1. Li<sub>4</sub>NaAg<sub>3</sub>S<sub>4</sub> in P-43m, no. 215: r2SCAN meta-GGA (remark: doubtful: it includes the strain energy of another functional's geometry) formation energy per atom -0.91 eV atom⁻¹
2. HfZr<sub>2</sub>TiSO<sub>7</sub> in C2, no. 5: r2SCAN meta-GGA (remark: doubtful: it includes the strain energy of another functional's geometry) formation energy per atom -3.26 eV atom⁻¹
3. GeSi<sub>2</sub>N<sub>4</sub> in P2<sub>1</sub>/m, no. 11: GGA-PBEsol (remark: doubtful: it includes the strain energy of another functional's geometry) formation energy per atom -0.82 eV atom⁻¹
4. Cs<sub>2</sub>SiCl<sub>2</sub>F<sub>4</sub> in I4/mmm, no. 139: r2SCAN meta-GGA formation energy per atom -2.88 eV atom⁻¹
5. PtCu in R-3m, no. 166: GGA-PBE (remark: doubtful: it includes the strain energy of another functional's geometry) formation energy per atom -0.03 eV atom⁻¹
6. Pb<sub>3</sub>CdSn<sub>2</sub>Te<sub>6</sub> in Cmmm, no. 65: r2SCAN meta-GGA (remark: doubtful: it includes the strain energy of another functional's geometry) formation energy per atom -0.40 eV atom⁻¹
7. TiPtSSe<sub>3</sub> in C2/m, no. 12: rev-vdW-DF2 formation energy per atom -0.77 eV atom⁻¹
8. Sc<sub>4</sub>InAl<sub>2</sub>GaN<sub>8</sub> in P2/m, no. 10: r2SCAN meta-GGA formation energy per atom -1.34 eV atom⁻¹
9. Hf5ZrSi2O16 in I-4m2: LAK (remark: doubtful: it includes the strain energy of another functional's geometry) formation energy per atom -3.65 eV atom⁻¹
10. anhydrite (CaSO<sub>4</sub>): GGA-PBEsol formation energy per atom -2.31 eV atom⁻¹ [measured: formation enthalpy = -1432.7 kJ/mol (298 K)]
11. WTiSe<sub>4</sub> in Pmma, no. 51: rev-vdW-DF2 formation energy per atom -0.73 eV atom⁻¹
12. GaAl<sub>5</sub>P<sub>6</sub> in Pmm2, no. 25: PET-OMAD-S (machine-learned potential) formation energy per atom -0.54 eV atom⁻¹
13. AlGaNa₂O₁₂Si₄ in C2: PBEsol+D3(BJ) (remark: doubtful: it includes the strain energy of another functional's geometry) formation energy per atom -2.67 eV atom⁻¹
14. SnBiSbTe<sub>4</sub> in P2<sub>1</sub>/m, no. 11: r2SCAN+rVV10 (remark: doubtful: it includes the strain energy of another functional's geometry) formation energy per atom -0.22 eV atom⁻¹
15. TlInAl2Br8 in P-1: DFT-LDA (remark: doubtful: it includes the strain energy of another functional's geometry) formation energy per atom -1.19 eV atom⁻¹
16. CdI2-type HfS<sub>2</sub>, 2D sheet, 1-layer: PET-OMAD-S+D3(BJ) (machine-learned potential) formation energy per atom -1.57 eV atom⁻¹
17. SrAlSi in P-6m2, no. 187: r2SCAN+D4 (remark: doubtful: it includes the strain energy of another functional's geometry) formation energy per atom -0.45 eV atom⁻¹
18. WMoTe4 in Cm: r2SCAN meta-GGA (remark: doubtful: it includes the strain energy of another functional's geometry) formation energy per atom -0.19 eV atom⁻¹
19. RbAuCl<sub>3</sub> in C2/m, no. 12: PBEsol+D3(BJ) (remark: doubtful: it includes the strain energy of another functional's geometry) formation energy per atom -1.09 eV atom⁻¹
20. Th<sub>2</sub>Al in I4/mcm, no. 140: r2SCAN+SOC (remark: doubtful: it includes the strain energy of another functional's geometry) formation energy per atom -0.28 eV atom⁻¹
21. HfTi<sub>2</sub>SiO<sub>8</sub> in Pm, no. 6: r2SCAN meta-GGA formation energy per atom -3.23 eV atom⁻¹
22. 4Hb-TaSe<sub>2</sub> in P6<sub>3</sub>/mmc, no. 194: DFT-LDA (remark: doubtful: it includes the strain energy of another functional's geometry) formation energy per atom -0.83 eV atom⁻¹
23. NbCd<sub>3</sub> in Pm-3m, no. 221: r2SCAN meta-GGA formation energy per atom 0.11 eV atom⁻¹
24. NiSi<sub>2</sub> in I4/mcm, no. 140: GGA-PBEsol formation energy per atom -0.34 eV atom⁻¹ [measured: NiSi2 (Fm-3m): formation enthalpy = -86.5 kJ/mol (298 K)]